First-principles data

Calculations on Cu3Cd2In3Si4S16 in P-4 with the study of doping limits (r2SCAN, against HSE06's band edges) yield a p-type doping limit relative to the valence band maximum of 0.75 eV, an n-type dopability limit below the conduction-band minimum (CBM) of 1.01 eV and a lesser of the p-type doping limit above EV and the n-type doping limit below EC of 0.75 eV.
With DFT (r2SCAN), we obtain for Ac5Rh2O12 in C2/m a mean atomic volume of 16.6 Å3/atom.
With DFT (r2SCAN), we obtain for β-B6O a net magnetic moment μ of 0.00 μB per atom.
With r2SCAN+U, we obtain for Ba4Sr2Mg2MnZrMo2O18 in Immm a net magnetic moment μ of 0.00 μB per atom.
Calculations on KVTeO6 in P-31c with hybrid DFT (HSE06) yield a computed bandgap energy of 3.03 eV.
Calculations on the Hf2TaW3 (0001) surface in P-3m1 with DFT (r2SCAN) yield a WF of 3.86 eV.
Calculations on LiAl2V3O8 in R-3m with DFT (r2SCAN) yield a mean atomic volume of 9.7 Å3/atom.
With hybrid DFT (HSE06), we obtain for Cs3PS4 in Pnma a computed direct band gap of 4.02 eV and a computed fundamental gap including spin–orbit effects of 3.99 eV.
Calculations on KAlPaN3 in Cmcm with DFT (r2SCAN) yield a formation energy of -1.29 eV/atom.
With r2SCAN+rVV10, we obtain for Ba3GeO in Im-3 a net magnetic moment μ of 0.00 μB per atom.
Calculations on Ba2HoGaSe5 in Pnma with hybrid DFT (HSE06) (remark: 4f levels left out) yield a computed bandgap energy of 2.89 eV.
With r2SCAN+rVV10, we obtain for stannite Cu2CdSiTe4 a ρ_calc of 5.86 g/cm3, a signed distance to the hull of all other phases (positive above) of 8 meV per atom and an E_coh of 3.26 eV/atom. When Cu2CdSiTe4 (I-42m) is measured, the density is 5.8811 g/cm³ (tetragonal, calculated from X-ray cell).